First-principles data

Compound, Space group, Case, Method, Remark, Result
Ru5Ge, P-3m1, -, WC, -, density of states within about 0.2 eV of the Fermi energy 1.183 states/eV per atom
WPt2Cu, "P4/mmm, No. 123", "+1.5% biaxial strain in the (100) plane, other dimensions held", HISS+SOC, -, density of states within about 0.2 eV of the Fermi energy 0.287 states/eV per atom; average vF 7.310 10⁵ m/s; strain energy 11.11 meV atom⁻¹; mean in-plane stress (negative in compression) 7.893 GPa
Hf3NbCN3, "Pmm2, No. 25", -, HISS, "doubtful: the k-mesh, or the interpolation on it, may be too coarse", density of states within about 0.2 eV of the Fermi energy 0.231 states/eV per atom
CSi3, R3m, -, SCAN, -, density of states within about 0.2 eV of the Fermi energy 0.133 states/eV per atom
Sr2AuGa3, "P-6m2, No. 187", -, DFT (LDA), -, density of states within about 0.2 eV of the Fermi energy 0.572 states/eV per atom
La2GaSi3, Pmm2, on the lattice of Sr2GaSi3, DFT-PBEsol, -, density of states within about 0.2 eV of the Fermi energy 0.608 states/eV per atom; direction-averaged Drude plasma frequency 4.600 eV; direction-averaged ρλ 13.52 10⁻¹⁶ Ω m²
Cu3Sn, P63/mmc, -, AM05, doubtful, density of states within about 0.2 eV of the Fermi energy 0.292 states/eV per atom
MgTiPtCu, "F-43m, No. 216", -, DFT (r2SCAN), -, density of states within about 0.2 eV of the Fermi energy 0.737 states/eV per atom; average vF 3.404 10⁵ m/s; direction-averaged Drude plasma frequency 4.091 eV; direction-averaged ρλ 10.84 10⁻¹⁶ Ω m²